First-principles data

With r²SCAN, we obtain for a neutral Co vacancy (site 1 of 3) in NbWMoCo5 in Amm2 (32-atom cell, from the pure elements) (remark: doubtful) a defect formation enthalpy ΔHf of 1.0 eV.
Calculations on V_Co (q = 0) in Co2IrNb in No. 123 (32-atom cell, from the pure elements) with SevenNet-0 (machine-learned potential) yield a defect formation enthalpy ΔHf of 1.2 eV.
With HSE06, we obtain for V_Ge (q = 0) (site 1 of 2) in CuBa2Ge3 in No. 69 (24-atom cell, from the pure elements) (remark: doubtful: it includes the strain energy of another functional's geometry) a defect formation enthalpy ΔHf of 2.0 eV.
With PET-OMAD-S (machine-learned potential), we obtain for V_N (q = 0) (site 4 of 4) in In3N2As in No. 8 (36-atom cell, from the pure elements) a defect formation enthalpy ΔHf of 1.0 eV.
With PBEsol, we obtain for V_Ga (q = 0) (site 3 of 3) in AlGa5P2Sb4 in No. 1 (24-atom cell, from the pure elements) (remark: doubtful) a defect formation enthalpy ΔHf of 2.2 eV.
Calculations on V_Ca (q = 0) in Ni4CaSb2 in No. 136 (28-atom cell, from the pure elements) with MACE-MPA-0 (machine-learned potential) yield a defect formation enthalpy ΔHf of 1.8 eV.
Calculations on a neutral Hf-on-Ir antisite in HfIrAl5 in P4/mmm (56-atom cell, from the pure elements) with PET-OMat-S (machine-learned potential) yield a defect formation enthalpy ΔHf of 5.0 eV.
With SCAN+rVV10, we obtain for Al_Ga (q = 0) (site 2 of 3) in AlGa2P3 in No. 115 (48-atom cell, from the pure elements) (remark: doubtful: it includes the strain energy of another functional's geometry) a defect formation enthalpy ΔHf of -0.6 eV.
With rMS-RPBEl, we obtain for V_Sb (q = 0) in ordered InAs0.75Sb0.25 in No. 121 (32-atom cell, from the pure elements) (remark: doubtful: it includes the strain energy of another functional's geometry) a defect formation enthalpy ΔHf of 2.2 eV.
With HSE06, we obtain for Ca_Y (q = 0) in YCaSeS in No. 160 (28-atom cell, from the pure elements) (remark: doubtful: it includes the strain energy of another functional's geometry) a defect formation enthalpy ΔHf of -0.3 eV.
Calculations on V_Cu (q = 0) (7-fold site) in Ga2Cu3Y in No. 194 (36-atom cell, from the pure elements) with HSE06 (remark: doubtful: it includes the strain energy of another functional's geometry) yield a defect formation enthalpy ΔHf of 0.6 eV.
With r²SCAN, we obtain for a neutral Mn vacancy in BaYMn4P4 in P4/mmm (40-atom cell, from the pure elements) (remark: doubtful: the cells may be in different spin or electronic states, so their differences needn't come from the stated change) a defect formation enthalpy ΔHf of 0.8 eV.
Calculations on V_O (q = 0) (site 2 of 3) in NbHfPb2O6 in No. 107 (30-atom cell, from the pure elements) with LDA (remark: doubtful: it includes the strain energy of another functional's geometry) yield a defect formation enthalpy ΔHf of 5.7 eV.
Calculations on Cu_Ge (q = 0) in Cu5Pt2Ge in No. 55 (32-atom cell, from the pure elements) with PBEsol yield a defect formation enthalpy ΔHf of 0.0 eV.
Calculations on Cu_i (q = 0) in RuCaO4 in No. 80 (24-atom cell, from the pure elements) with r2SCAN+rVV10 (remark: doubtful: it includes the strain energy of another functional's geometry) yield a defect formation enthalpy ΔHf of 0.5 eV.
Calculations on a neutral Te vacancy (site 6 of 7) in Zn8STe7 in R3m (48-atom cell, from the pure elements) with PET-OMAD-S (machine-learned potential) (remark: doubtful: the cells may differ in a second way, such as a distortion that only some of them made, so their differences needn't come from the stated change) yield a defect formation enthalpy ΔHf of 2.9 eV.
Calculations on Ca_i (q = 0) in inverse perovskite TlCa3N (40-atom cell, from the pure elements) with PBEsol (remark: doubtful) yield a defect formation enthalpy ΔHf of 2.0 eV.
Calculations on a neutral Au-on-Cu antisite (next to 1 Au, 1 In and 6 Sn) in Au2Cu3InSn6 in R-3 (24-atom cell, from the pure elements) with optPBE-vdW (remark: doubtful: it includes the strain energy of another functional's geometry) yield a defect formation enthalpy ΔHf of 0.0 eV.
Calculations on a neutral Al-on-W antisite in WCrFeAl in F-43m (32-atom cell, from the pure elements) with OFR2 (remark: doubtful: it includes the strain energy of another functional's geometry) yield a defect formation enthalpy ΔHf of -0.6 eV.
Calculations on V_Pd (q = 0) (site 1 of 3) in Pd4MgSr2Sb3 in No. 115 (30-atom cell, from the pure elements) with HSE06 (remark: doubtful: it includes the strain energy of another functional's geometry) yield a defect formation enthalpy ΔHf of 1.6 eV.
Calculations on V_Co (q = 0) in CoPd2Cs2S4 in No. 69 (36-atom cell, from the pure elements) with PBEsol yield a defect formation enthalpy ΔHf of 1.8 eV.
With r2SCAN+SOC, we obtain for Sb_As (q = 0) (site 1 of 2) in Y6Sb2As3Te in No. 2 (36-atom cell, from the pure elements) (remark: doubtful: it includes the strain energy of another functional's geometry) a defect formation enthalpy ΔHf of 1.1 eV.
With r²SCAN, we obtain for Ni_Sn (q = 0) (9-fold site) in Sn2NiCa2 in No. 12 (30-atom cell, from the pure elements) a defect formation enthalpy ΔHf of 1.9 eV.
Calculations on a neutral Pt vacancy in Ru3PtPd2Si3 in Pm (36-atom cell, from the pure elements) with PBEsol yield a defect formation enthalpy ΔHf of 1.5 eV.
Calculations on V_Ba (q = 0) in ThBaK2S4 in No. 10 (32-atom cell, from the pure elements) with HSE06 (remark: doubtful: it includes the strain energy of another functional's geometry) yield a defect formation enthalpy ΔHf of 8.3 eV.
With LDA, we obtain for V_P (q = 0) (6-fold site) in Ru6CaP4 in No. 187 (33-atom cell, from the pure elements) (remark: doubtful: it includes the strain energy of another functional's geometry) a defect formation enthalpy ΔHf of 5.1 eV.
Calculations on Sn_Pd (q = 0) (site 3 of 4) in BiSn2Pd9 in No. 123 (24-atom cell, from the pure elements) with PBEsol yield a defect formation enthalpy ΔHf of 1.8 eV.
Calculations on V_F (q = 0) (next to 1 Li, 1 Na and 2 Y) in ordered Na0.5Li0.5YF4 in No. 63 (24-atom cell, from the pure elements) with HSE06 yield a defect formation enthalpy ΔHf of 6.8 eV.
With HSE06, we obtain for V_Zr (q = 0) (site 1 of 4) in Zr8C4O in No. 115 (26-atom cell, from the pure elements) (remark: doubtful: it includes the strain energy of another functional's geometry) a defect formation enthalpy ΔHf of 4.8 eV.
Calculations on V_Sr (q = 0) (16-fold site) in Al2Pd7Sr3 in No. 12 (36-atom cell, from the pure elements) with PBEsol (remark: doubtful) yield a defect formation enthalpy ΔHf of 2.2 eV.
Calculations on Ti_Ta (q = 0) in TaTiC in No. 156 (27-atom cell, from the pure elements) with r²SCAN yield a defect formation enthalpy ΔHf of 0.0 eV.
With PET-OMat-S (machine-learned potential), we obtain for V_As (q = 0) (site 1 of 3) in AlIn5As6 in No. 157 (36-atom cell, from the pure elements) a defect formation enthalpy ΔHf of 2.5 eV.